DFT-HSE06 run on LuZn3P3 (space group P63/mmc) finished: computed least direct gap = 2.10 eV, computed band gap with spin-orbit coupling = 0.89 eV
r²SCAN+rVV10 run on CuTe (space group P-3m1) finished: bulk modulus = 33 GPa
r²SCAN + spin-orbit coupling run on monoclinic SrP₂O₆ (space group P2₁/c) finished: valence spin splitting = 0.00 meV, valence spin splitting coefficient α = 0.00 eV Å, conduction spin splitting = 0.00 meV, conduction spin splitting coefficient α = 0.00 eV Å
r²SCAN shifted to the HSE06 gap run on triclinic Cu₂RhTeO₆ (space group P1̄) finished: refractive index at 589 nm (at 23° from a) = 2.15, refractive index at 589 nm (at 28° from b) = 2.42, refractive index at 589 nm (at 27° from c) = 2.70
DFT-r2SCAN run on rhombohedral praseodymium aluminum hydride (PrAlH₆) (space group R3̄m) finished: shear modulus = 52.2 GPa, Young's modulus = 126 GPa, Poisson ratio = 0.21, density = 3.83 g/cm³, hydrostatic bulk modulus = 71.1 GPa, universal anisotropy index = 0.96
DFT-r2SCAN run on ZnV2O6 (space group Pbcn) finished: quadrupole coupling size (V) = 5.57 MHz, highest NQR line (V) = 1.18 MHz
r²SCAN+rVV10 run on monoclinic Y₄Bi₂SbAs (space group P2/m) finished: field gradient Vzz (Sb) = -1.06 ×10²¹ V/m², field gradient's asymmetry (Sb) = 0.60, quadrupole coupling size (Sb) = 13.9 MHz, highest NQR line (Sb) = 3.94 MHz, field gradient Vzz (As) = -0.83 ×10²¹ V/m², field gradient's asymmetry (As) = 0.89
r²SCAN+U run on monoclinic Rb₂Ni(SO₄)₂·6H₂O (space group P2₁/c) finished: hole mass (along [10−1]) = 4.5 m_e, hole mass (at 23° from [101]) = 7.7 m_e